Crystal	Symmetry	System	Functional	Remark	Result	lab value
triclinic Au3SrSi2	P-1	Sn_Si (6-fold site), on 1 of 8 sublattice sites	r2SCAN	-	DOS near EF (about ±0.4 eV) 0.345 states/eV per atom	-
hexagonal Sn3AlZr5	P63/mcm	Si_Al, on 1 of 4 sublattice sites	PBEsol	-	DOS near EF (about ±0.4 eV) 0.638 states/eV per atom	-
WAl12	Im-3	Pb substituting for Al, 1 in 24	HSE06	-	DOS near EF (about ±0.4 eV) 0.253 states/eV per atom	-
Zr5N5O2	C2/m	-	LDA	-	DOS near EF (about ±0.4 eV) 0.129 states/eV per atom	-
hexagonal Co3Rh3MoTa	P-6m2	neutral Mo_Co, periodic cell with 24 atoms	mTASK	doubtful	DOS near EF (about ±0.4 eV) 0.698 states/eV per atom; spin polarization ratio near the Fermi energy -35.78 %; M_tot per cell 10.94 μB; highest spin moment of any atom 1.812 μB	-
A15 V3Sn	Pm-3n	Ge substituting for Sn, 1 in 8	LDA	-	DOS near EF (about ±0.4 eV) 1.362 states/eV per atom	-
Nb6CoRh	Pm-3	-	HSE06	-	DOS near EF (about ±0.4 eV) 0.572 states/eV per atom; G_Hill 97.88 GPa; modulus of elasticity (Hill average) 255.7 GPa; second-order elastic constant C11 427.4 GPa; second-order elastic constant C12 115.7 GPa; second-order elastic constant C44 71.03 GPa	-
orthorhombic ZnPd2Pt5	Pbam	Mn_Pt (site 3 of 3), 10% Mn doping	TASK	-	DOS near EF (about ±0.4 eV) 0.833 states/eV per atom; spin polarization ratio near the Fermi energy -1.36 %; M_tot per cell 5.527 μB; highest spin moment of any atom 4.271 μB	-
Hf3NbC2Si2	P3m1	neutral Hf-on-Nb antisite, 32-atom cell	optB88-vdW	-	DOS near EF (about ±0.4 eV) 0.393 states/eV per atom	-
YSi2	P6/mmm	Ag substituting for Y, 1 in 8	LDA	-	DOS near EF (about ±0.4 eV) 0.484 states/eV per atom	-
rutile VO2	P42/mnm	-	r2SCAN+D3(BJ)	-	DOS near EF (about ±0.4 eV) 0.460 states/eV per atom; spin polarization ratio near the Fermi energy 99.55 %; highest spin moment of any atom 0.954 μB	-
ZrNi6Al	P4/mmm	neutral Ni vacancy (next to 4 Al and 8 Ni), 32-atom cell	PBEsol	-	DOS near EF (about ±0.4 eV) 0.778 states/eV per atom	-
tetragonal AgRu4MoNb2	P4/mmm	neutral Ru_Ag, periodic cell with 32 atoms	r2SCAN	-	DOS near EF (about ±0.4 eV) 0.881 states/eV per atom	-
L10 FeNi	P4/mmm	-	optB86b-vdW	-	DOS near EF (about ±0.4 eV) 0.838 states/eV per atom; spin polarization ratio near the Fermi energy -35.15 %; highest spin moment of any atom 2.592 μB	Fe0.5Ni0.5 (alloy, Fm-3m): ordered moment 2.6 μB (for Fe, neutron diffraction and magnetometry)
L12 InPt3	Pm-3m	-	rMS-RPBEl	-	DOS near EF (about ±0.4 eV) 0.681 states/eV per atom	-
orthorhombic Pd2Ta	Immm	Ni_Pd, on 1 of 18 sublattice sites	PBEsol	-	DOS near EF (about ±0.4 eV) 0.590 states/eV per atom	-